DFT results

NiV2Te6 (space group C2/m) / r²SCAN+rVV10 / DOS at EF: 0.32 per eV per atom
NbCuSi (space group I4/mmm) / r²SCAN / formation energy: -0.51 eV per atom
La4RhAsTe2 (space group P2/m) / r²SCAN+rVV10 / free-carrier plasma frequency: 1.97 eV / rms band velocity at the Fermi level: 2.54 ×10⁵ m/s / bulk resistivity × electron mean free path: 35.0 ×10⁻¹⁶ Ω m² / lowest free-carrier plasma energy: 1.48 eV / ħω_p (max): 2.32 eV / ρλ product along the best axis: 25.0 ×10⁻¹⁶ Ω m²
Ba2InPaS6 (space group P21/c) / r²SCAN+rVV10 / Pa 5f orbital occupancy per atom: 1.7 / Pa 5f-band center vs. VBM (occupied states): -1.01 eV / S 3p orbital occupancy per atom: 4.8 / S 3p-band center vs. VBM (occupied states): -1.48 eV